Computed values

When neutral hydrogen in an interstitial position (Hᵢ) in MoW (space group P4/nmm, No. 129) (supercell of 32 atoms, under tungsten-rich conditions) is calculated with r²SCAN, the ΔEf is 0.72 eV.
We ran PBEsol+D3(BJ) on a neutral vacancy on the arsenic sublattice (V_As) (site 1 of 4) in GaInAs₂ (space group R3, No. 146) (periodic cell with 32 atoms) (remark: doubtful: the moment doesn't fit the electron count, so bands are partly filled on this k-mesh) and found that its total magnetization of the cell is 0.542 Bohr magnetons and its largest single-site spin moment (m_max) is 0.065 Bohr magnetons.
When YAlSi2 (space group P-3m1) is calculated with MACE-MPA-0 (machine-learned potential) (remark: without LO-TO splitting), the highest phonon wavenumber at q = 0 (without LO–TO splitting) is 360 cm^-1.
We ran rev-vdW-DF2 on Li substituting for Ge (site 1 of 2) in Ge (space group P43212) (1 in 48) (remark: doubtful: it includes the strain energy of another functional's geometry) and found that its substitution energy is 0.95 eV.